Simulation summary

When Al2Ga2P3As in Pm (+1.6% uniaxial strain along [100]) is calculated with DFT-PBEsol, the V/N is 21.1 Å³ per atom. When K2WCl6 in Fm-3m is calculated with DFT-PBE, the Poisson's ratio (Hill) is 0.298, the longitudinal wave speed c_L in a polycrystal is 2.526 km/s, the transverse sound velocity v_t of the polycrystalline aggregate is 1.355 km/s and the θ_D from elastic constants is 148.6 K. When hcp Ir in P63/mmc (+2% biaxial strain in the (0001) plane, other dimensions held) is calculated with DFT (LDA) (remark: doubtful), the avg. Fermi velocity v_F is 5.033 10⁵ m/s. When Ba3Zr2TiO9 in P4/mmm (+1% uniaxial strain along [110], other dimensions held) is calculated with DFT-HSE06, the computed E_g (direct) is 3.406 eV.